DFT results

compound	space group	theory	density of electronic states g(E) within roughly 0.2 eV on either side of the Fermi level [states/eV per atom]
Au5In2Sb2	P-3m1	DFT-PBEsol	0.398